{"formula": "surface-hydroxylated m-HfO2(-111) (2.3 OH_t and 2.3 OH_br per nm²)", "case": "surface Hf atom (bonded to 6 O, and to O of the adsorbate; 1.8 Å below the adsorbate-free surface's top heavy atom) beside intact adsorbed COS, at a coverage of 0.76/nm²", "xc": "r2SCAN on r2SCAN+rVV10 geometries", "remark": "at best metastable, as a reacted form is lower", "atoms-in-molecules (AIM) charge on Hf in the ground state [e]": 2.65, "Bader charge of Hf with the core hole (hole charge included) [e]": 2.78}